1. zinc gallium aluminum fluoride (ZnGaAlF6) (P312): r2SCAN average on-site harmonic force constant for zinc 185 N/m, average on-site harmonic force constant for gallium 24 N/m, average on-site harmonic force constant for aluminum 379 N/m, average on-site harmonic force constant for fluorine 129 N/m
2. sodium erbium sulfide (NaErS2) (R-3m): r2SCAN average on-site harmonic force constant for sodium 34 N/m, average on-site harmonic force constant for erbium 146 N/m, average on-site harmonic force constant for sulfur 106 N/m
3. CsCl-type LiAg: r2SCAN average on-site harmonic force constant for lithium 45 N/m, average on-site harmonic force constant for silver 44 N/m
4. GaPO4 (C2221): r2SCAN average on-site harmonic force constant for gallium 400 N/m, average on-site harmonic force constant for phosphorus 1044 N/m, average on-site harmonic force constant for oxygen 386 N/m
5. Ta2RuPtSn2 intermetallic (I-42d): r2SCAN average on-site harmonic force constant for tantalum 220 N/m, average on-site harmonic force constant for ruthenium 274 N/m, average on-site harmonic force constant for platinum 233 N/m, average on-site harmonic force constant for tin 196 N/m
6. CaZn2Al2 (I4/mmm): r2SCAN average on-site harmonic force constant for calcium 62 N/m, average on-site harmonic force constant for zinc 94 N/m, average on-site harmonic force constant for aluminum 90 N/m
7. silver gold phosphide (AgAuP3) (C2/m): r2SCAN average on-site harmonic force constant for silver 81 N/m, average on-site harmonic force constant for gold 111 N/m, average on-site harmonic force constant for phosphorus 212 N/m
8. silver nickel gallium fluoride (AgNiGaF6) (P-31c): r2SCAN+U average on-site harmonic force constant for silver 52 N/m, average on-site harmonic force constant for nickel 241 N/m, average on-site harmonic force constant for gallium 365 N/m, average on-site harmonic force constant for fluorine 130 N/m